DFT results

Within LAK on r²SCAN geometries, an O atom (bonded to 2 In and 1 Ga; 3.39 Å from the defect) at an O vacancy (charge +2; the missing O was bonded to 2 Ga and 1 Zn; nearest metals Ga at 2.1 Å, Zn at 2.4 Å, Zn at 3.1 Å, Ga at 3.2 Å and Zn at 3.5 Å) in amorphous In-Ga-Zn-O (In:Ga:Zn = 1:1:2) (remark: such values missed their lab check; a learned potential made the glass) is found to have a ¹⁷O quadrupolar coupling constant C_Q of 4.85 MHz.
Within r²SCAN+rVV10, 4H-SiC(0001), with one H on each top Si atom, after adsorbing 6.1 O per nm² (cell area 0.98 nm²) (remark: a rebuilt layer, which a real surface needn't reach; on the hexagonally stacked one of this polytype's two terraces; this coverage is unstable against its neighbours, or a lower structure was missed; this method missed its lab check on level shifts) is found to have a HOMO level of the slab's upper half relative to vacuum of -4.56 eV and a LUMO energy of the top half of the slab with respect to the vacuum level of -1.85 eV.
Within LAK on r²SCAN geometries, an In atom (bonded to 5 O; 3.68 Å from the defect) at interstitial H (charge +1; as a hydroxyl; nearest metals Ga at 2.3 Å, Zn at 2.5 Å, Zn at 2.5 Å, In at 2.6 Å and Zn at 2.7 Å) in non-crystalline InGaZnO4 (remark: such values missed their lab check, which had only other elements; a learned potential made the glass) is found to have a ¹¹⁵In nuclear quadrupole coupling constant (C_Q) of 248 MHz.
Within scalar-relativistic r²SCAN, a pair of neutral Co and La atoms in vacuum (spin-polarized (unrestricted), lowest state found) is found to have a difference between the numbers of majority- and minority-spin electrons at 1.8 Å of 0.00 and a difference between the numbers of majority- and minority-spin electrons at 2 Å of 0.00.
the gas-phase reaction CH3F → CH2F + H was studied in a collision-limit estimate on ωB97M-V//PBE0-D3(BJ) with Lindemann falloff (remark: not checked against measurements), where its log k upper limit (base 10, k in s⁻¹) at 300 °C and 100 Pa N2 equals -24.9.
Cu in an interstitial position (Cu_{i}) in diamond-cubic Ge (in the q = +1 charge state) was studied in r²SCAN + T-matrix (remark: not checked against measurements; rough, as an atom is too loosely held to be harmonic), where its phonon-scattering resonance frequency f_res equals 1.0 THz.
An O atom (of a hydroxyl; neighbours Ga at 2.12 Å (which has 6 O), In at 2.18 Å (6 O), In at 2.33 Å (6 O); H at 0.978 Å; 0.98 Å from the defect) at interstitial H (charge +1; as a hydroxyl; nearest metals In at 2.6 Å, In at 2.8 Å, Ga at 2.8 Å, In at 2.9 Å and Ga at 3.1 Å) in amorphous In-Ga-Zn oxide (In:Ga:Zn = 2:1:1) was studied in LAK on r²SCAN geometries (remark: such values missed their lab check; a learned potential made the glass), where its ¹⁷O quadrupolar coupling constant C_Q equals -5.69 MHz and its η (EFG) equals 0.45.
Within r²SCAN+rVV10, the reaction [C4H12NSi]* + Mo(PhEt)2 → [C4H12NSi]Mo(PhEt)* + PhEt (Mo(PhEt)2 = bis(ethylbenzene)molybdenum) at a full inhibitor layer of bis(dimethylamino)dimethylsilane (bound by SiMe2(NMe2)2 + H* → SiC4H12N* + C2H7N; 2.1 per nm²), less one molecule per cell, on amorphous SiO2 with 4.1 OH/nm² (supercell area of 1.45 nm²) (remark: not checked against measurements; a lower path may exist; from a constrained structure, not a true saddle; one patch of a glass that a learned potential made; the reference layer relaxed to a lower form; the slab has a lower form) is found to have an ETS relative to the separated reactants of 1.59 eV and an activation barrier relative to the adsorbed state of 2.51 eV.
electron-impact cracking of CFCl3 gas to CFCl2⁺ + Cl + 2e⁻ was studied in r²SCAN-D4//ωB97X-D3(BJ), where its minimum energy thermochemically required for the reaction at 0 K equals 11.25 eV.
substrate-free 1L 2H-WS2 with one W adatom was studied in r²SCAN+rVV10 (remark: the same atoms are lower as another defect; not checked against measurements), where its uncharged-defect formation energy (μ_W from bulk bcc W) equals 6.64 eV, its defect formation energy in the neutral charge state, W-rich limit equals 6.64 eV and its defect formation energy in the neutral charge state, S-rich limit equals 9.19 eV.
N on O's site in amorphous In-Zn oxide (In:Zn = 1:5) (at an O site originally bonded to Zn at 1.94 Å, In at 2.09 Å, In at 2.25 Å, Fermi level at the conduction band minimum, against ½N2 and ½O2) was studied in DFT-HSE06 (remark: a learned potential made the glass; not checked against measurements, and a related check on crystals missed; a single hole may be bound too weakly; one site in one model; may include the glass's own relaxation), where its E^f (q = 0) equals 4.63 eV.
Within DD-PBE0 on HSE06 geometries, a Si–vacancy defect pair (Si_{Ga}–V_{Ga}) in beta-Ga2O3 (charge -1, spin 1/2, on the Ga site with 4 O at a mean 1.84 Å and the Ga site with 4 O at a mean 1.84 Å, about Cs symmetry, nucleus: Si with 6 O at 1.74 to 1.86 Å, part of the defect, 3.82 Å from the atom with the most spin) (remark: this charge is never the stable one; the isotropic part lacks core polarization) is found to have a ²⁹Si Fermi contact term of 0.74 MHz and an axial spin-dipolar term b of the ²⁹Si A-tensor (A∥ = a_iso + 2b) of -0.28 MHz.
the gas-phase dissociative ionization e⁻ + CN → N⁺ + C + 2 e⁻ (parent molecule: cyano radical) was studied in ωB97M-V//ωB97X-D3(BJ) (remark: not checked against measurements), where its minimum energy thermochemically required for the reaction at 0 K equals 21.99 eV.
The reaction Si-O + H2O → Si-OH + H-O of one molecule with one Si-O bond in glassy CaMgSi2O6 (for a representative 1.68 Å bond between the Si under attack (bound to 4 O) and the leaving-group O (bound to 2 Si and 1 Ca, at 89° and 124° to the bond)) was studied in r²SCAN on r²SCAN+rVV10 geometries (remark: barely checked against measurements; a learned potential made the glass; other bonds change too; probably about 0.2 eV too low, to judge by coupled cluster on molecules; the search is unsure in glasses with a metal; includes the molecule's move from another atom, where it may react more easily), where its barrier height from the molecule's lowest-energy configuration adjacent to the bond equals 1.01 eV.
Within scalar-relativistic CCSD(T), an isolated pair of neutral Mn and Y atoms (lowest electronic state found, relative to the separate atoms) (remark: not checked against measurements) is found to have an energy relative to the separated atoms at R = 1.5 Å of 8.834 eV and an energy relative to the separated atoms at R = 2.2 Å of 0.681 eV.
InMe3 adsorbed on Si(100)-(2×1), with one H on each dimer atom (molecularly adsorbed at 0.85 per nm²) was studied in r²SCAN+rVV10 (remark: at best metastable, as a reacted form is lower in r2SCAN+rVV10), where its net Bader charge of the adsorbate equals -0.04 e and its vacuum-level change caused by the adsorbate equals 0.13 eV.